{"formula": "Tl3BaCl5", "sg": "I4/mmm, #139", "xc": "r2SCAN", "volume [Å³ per atom]": 30.4}
{"formula": "PbF2", "sg": "Pnma", "expt.": "PbF2 (phase not stated): density 8.24 g/cm³ (293 K, one of two values), cohesive energy 3.51 eV per atom (heats of formation)", "xc": "r2SCAN", "density [g/cm³]": 6.64, "cohesive energy [eV/atom]": 4.00}
{"formula": "Cu2N2ICl", "sg": "Pmn21, #31", "xc": "r2SCAN", "mass that the first step takes up as O2 [%]": 2.3}
{"formula": "LiErS2", "sg": "P63/mmc", "xc": "rev-vdW-DF2", "energy of formation [eV per atom]": -1.91}